Calculated properties

Cd2HgSSe2 (space group P3m1), (11-20) surface, 4.3 Å film | LDA | ionization potential 5.73 eV
orthorhombic Cu₆Pd₅Pt (space group Cmmm), (010) facet, 12.6 Å thick | PBEsol | work function 5.18 eV
HfO2 (space group C2/m), (010) surface, 11.8 Å film | WC | ionization potential 6.48 eV
C15 TiCo2 (space group Fd-3m), Ag substituting for Ti, 1 in 16 | r²SCAN | density of states within about 0.4 eV of the Fermi level 1.295 states/eV per atom
trigonal Ag₃Sc₂YS₆ (space group P31m) | r²SCAN | theoretical band gap 2.01 eV
Ta2W5MoN8 (space group P1), Cl substituting for N (site 8 of 8), 1 in 16 | r2SCAN+SOC (remark: doubtful: it includes the strain energy of another functional's geometry) | substitution energy 4.95 eV
orthorhombic In₄IrCa (space group Pmma), (001) facet, 14.9 Å thick | HSE06 | theoretical band gap 0.00 eV
tetragonal Pt₉Fe₂V (space group P4/mmm), neutral vanadium-on-iron antisite defect, supercell of 48 atoms | SOGGA11 | density of states within about 0.4 eV of the Fermi level 1.191 states/eV per atom | spin polarisation near the Fermi level -18.74 % | net spin moment of the cell 34.17 μB | largest spin moment on one atom 3.305 μB
tetragonal CdPb₆Te₇ (space group I4/mmm), neutral lead vacancy (VPb) (site 3 of 3), supercell of 28 atoms | mBEEF (remark: doubtful: the moment doesn't fit the electron count, so bands are partly filled on this k-mesh) | net spin moment of the cell 1.325 μB | largest spin moment on one atom 0.240 μB
orthorhombic perovskite PbBaO₃, neutral xenon in an interstitial position (Xeᵢ), 30-atom supercell, referenced to the pure elements | PBEsol | formation energy 7.06 eV
GdY2Zn6Al6 (space group Fmmm) | MACE-MPA-0 (machine-learned potential) | transverse speed of sound in a polycrystal 3.110 km/s | elastic Debye temperature 387.2 K
La2AgGa10 (space group C2/m), neutral Ga vacancy (site 3 of 4), 26-atom cell | TM | density of states within about 0.4 eV of the Fermi level 0.338 states/eV per atom